According to PBEsol ΔSCF on r2SCAN+rVV10 geometries, a surface Zn atom (bonded to 3 F and O, and to Cl of the adsorbate; 1.4 Å below the adsorbate-free surface's top heavy atom; Zn-F 1.94 to 2.03 Å, Zn-O 2.09 Å, Zn-adsorbate Cl 2.45 Å) beside reacted HfCl4 (split into Cl3Hf (on F, O and Zn) and Cl (on Zn)) on fluorinated wurtzite ZnO(10-10), with 11.9 F per nm² (θ = 0.75 nm⁻²) (remark: its lab check passed, but had no case like this; the surface is metastable, as it has a lower form; other products may be lower) has a Zn 2p3/2 chemical shift referenced to the substrate's own Zn 2p3/2 line of 0.35 eV. At the HSE06 ΔSCF on r2SCAN+rVV10 geometries level, a surface Zn atom (bonded to 3 O, and to Cl of the adsorbate; 1.7 Å below the adsorbate-free surface's top heavy atom) beside intact adsorbed MoO2Cl2 on clean amorphous InGaZnO4 surface (θ = 0.86 nm⁻²) (remark: its lab check passed, but had no case like this; one small patch, and a learned potential made the glass; partly dissociated, with a bond stretched by over 18%; at best metastable, as a reacted form is lower) shows a Zn 2p3/2 chemical shift referenced to the substrate's own Zn 2p3/2 line of 0.65 eV.